Simulation summary

DFT (PBE) gives TiNbNi$_2$Si$_4$ in P2/m, no. 10 an average of the 12 shortest interatomic distances from the Nb site of 2.754 Å.